Computed values

GaAs, O–Se complex (O_As–Se_As), charge +1, spin 1/2, about Cs symmetry, nucleus: As with 4 Ga at 2.44 to 2.46 Å, 2.46 Å from the atom with the most spin, mean of 2 alike
functional: HSE06 hybrid DFT
remark: this charge is never the stable one
quadrupole coupling eQVzz/h of ⁷⁵As: 26.9 MHz
field-gradient asymmetry η: 0.43
net spin on the atom (in its Voronoi cell): 0.085 electrons
net s spin on the atom (in its PAW sphere): 0.005 electrons
net p spin on the atom (in its PAW sphere): 0.039 electrons
net d spin on the atom (in its PAW sphere): 0.002 electrons